Computed values

[r2SCAN meta-GGA] SrCu₃Si₂(213̄1) (P6/mmm): workfunction = 3.36 eV
[r2SCAN meta-GGA] VGe2 (P6222), (10-10) surface: surface energy σ = 1.33 J m-2